Simulation summary

Q: What does PBEsol on HSE06 geometries give for Hf on Y's site next to interstitial H in cubic Y2O3 (space group Ia-3) (charge -1, spin 1/2, on the Y site with 6 O at a mean 2.28 Å, about C1 symmetry, nucleus: Y with 6 O at 2.23 to 2.45 Å, with the most spin) (remark: hardly checked against measurements for such a metal; the orbital term is left out, and may be large; the isotropic part lacks core polarization)?
A: The isotropic part of the ⁸⁹Y hyperfine tensor is -34.9 MHz and the ⁸⁹Y dipolar hyperfine coupling constant T (A∥ = A_iso + 2T) is -3.32 MHz.

Task: estimate the optB86b-vdW on r2SCAN geometries result for nickel diffusion by exchange with a vacancy in IrSi (iridium monosilicide) (space group Pnma, #62) (Ir-site species + V_Ir pair, cell setting with b < a < c) (remark: not checked against measurements; an upper bound; activation energies built on it missed their lab check).
Answer: migration energy along [010] 2.72 eV, upper bound on the migration barrier within the (100) plane 2.75 eV, upper bound on the 3D migration barrier 2.85 eV and highest saddle-point energy for solute jumps, relative to the most stable solute–vacancy pair 2.36 eV